First-principles data

| formula | space group | system | functional | remark | result |
|---|---|---|---|---|---|
| cubic VN (vanadium nitride) | No. 225 | mode I cleavage on (110), interlayer spacing 1.45 Å at the cut, mixed V/N termination on both faces | PBEsol on rescaled r2SCAN geometries | not checked against measurements; a lower magnetic state may have been missed; may be of another magnetic state; in r2SCAN the structure is unstable, or nearly so, even before it's strained; may depend on the slab's thickness | work of cleavage into two relaxed (1×1) surfaces 4.45 J m⁻² |
| hexagonal Ru (ruthenium) | No. 194 | (0001) cleavage with Cd replacing Ru atoms at the fracture plane, 1 Cd per 4 primitive in-plane unit cells (planar density 3.95 × 10¹⁴ cm⁻²), electrically neutral cell, fracture plane between layers initially 2.13 Å apart | r2SCAN+rVV10 on r2SCAN geometries | not checked against measurements; r2SCAN probably overstates the clean faces' magnetism | relaxed work of separation W_sep (both surfaces combined) 5.04 J m⁻² |
| tetragonal TaP (tantalum phosphide) | No. 109 | mode I cleavage on (100), NbAs-type structure, a cut that shares one atomic plane's atoms between the two sides, with Ta and P outermost on both sides | r²SCAN | not checked against measurements; r2SCAN probably overstates the clean faces' magnetism; the clean faces are a reconstruction, which may need heat to form | work of cleavage into two relaxed (1×1) surfaces 5.05 J m⁻² |
| cubic ZnTe (zinc telluride) | No. 216 | mode I cleavage on (100), cleavage between adjacent Zn and Te planes spaced 1.53 Å apart | r2SCAN+rVV10 on r2SCAN geometries | not checked against measurements; the clean faces are a reconstruction, which may need heat to form; may depend on the slab's thickness | work of cleavage into two relaxed (1×1) surfaces 2.65 J m⁻² |